DFT results

## RbCdUBr<sub>6</sub> (rubidium cadmium uranium bromide) [#163]
r2SCAN+U results
number of 4p electrons per rubidium atom in filled states: 6.0
occupied Rb 4p band center relative to the valence band maximum: -11.26 eV
number of 4d electrons per cadmium atom in filled states: 10
occupied Cd 4d band center relative to the valence band maximum: -9.06 eV
number of 6d electrons per uranium atom in filled states: 1.7
number of 5f electrons per uranium atom in filled states: 3.2

## intermetallic Y<sub>3</sub>TiGa<sub>12</sub> [#123]
r2SCAN results
number of 4p electrons per gallium atom in filled states: 1.9
occupied Ga 4p band centre relative to E<sub>F</sub>: -3.54 eV

## intermetallic Ba<sub>3</sub>LaAl<sub>8</sub> [#160]
r2SCAN results
number of 3p electrons per aluminum atom in filled states: 2.4
occupied Al 3p band centre relative to E<sub>F</sub>: -2.44 eV

## intermetallic Y<sub>3</sub>ZnGa<sub>12</sub> [#123]
r2SCAN results
number of 4p electrons per gallium atom in filled states: 2.0
occupied Ga 4p band centre relative to E<sub>F</sub>: -3.62 eV

## C<sub>6</sub>H<sub>4</sub>Cl<sub>3</sub>N [#4]
r2SCAN+rVV10 results
number of 2p electrons per carbon atom in filled states: 2.6
occupied C 2p band center relative to the valence band maximum: -5.53 eV
number of 1s electrons per hydrogen atom in filled states: 0.6
occupied H 1s band center relative to the valence band maximum: -6.95 eV
number of 2p electrons per nitrogen atom in filled states: 4.1
occupied N 2p band center relative to the valence band maximum: -5.82 eV

## NiV<sub>2</sub>Te<sub>6</sub> (nickel vanadium telluride) [#12]
r2SCAN+rVV10 results
number of 3d electrons per nickel atom in filled states: 8.9
occupied Ni 3d band centre relative to E<sub>F</sub>: -1.71 eV
number of 3d electrons per vanadium atom in filled states: 4.0
occupied V 3d band centre relative to E<sub>F</sub>: -1.75 eV
number of 5s electrons per tellurium atom in filled states: 1.9
occupied Te 5s band centre relative to E<sub>F</sub>: -11.43 eV

## PrGeBO<sub>5</sub> [#144]
r2SCAN results
number of 5d electrons per praseodymium atom in filled states: 1.1
occupied Pr 5d band center relative to the valence band maximum: -2.68 eV
number of 4s electrons per germanium atom in filled states: 0.6
occupied Ge 4s band center relative to the valence band maximum: -7.16 eV
number of 4p electrons per germanium atom in filled states: 1.0
occupied Ge 4p band center relative to the valence band maximum: -4.01 eV

## Ca<sub>5</sub>MnCl<sub>12</sub> (calcium manganese chloride) [#12]
r2SCAN+U+rVV10 results
number of 3d electrons per manganese atom in filled states: 5.2
occupied Mn 3d band center relative to the valence band maximum: -2.52 eV
number of 3p electrons per chlorine atom in filled states: 5.7
occupied Cl 3p band center relative to the valence band maximum: -1.93 eV